Calculations on palladium contact on GaAs, Pd(001)/GaAs(001), with selenium on the arsenic site at the interface (1.56×10¹⁴ atoms/cm²) with r2SCAN (remark: a lone dopant may differ; an idealized interface; this method failed its lab check on Si and Ge) yield a change in n-type Schottky barrier height (doped − undoped) of -0.16 eV. With a dielectric-dependent hybrid + SOC, we obtain for the CaHfxGe1−xO3 (x = 0.75)/SrxPb1−xTiO3 (x = 0.5) interface on GdScO3(001) (remark: this method failed a lab check: barrier for electrons) a conduction band offset Ec(Sr0.5Pb0.5TiO3) − Ec(CaHf0.75Ge0.25O3) of -2.389 eV.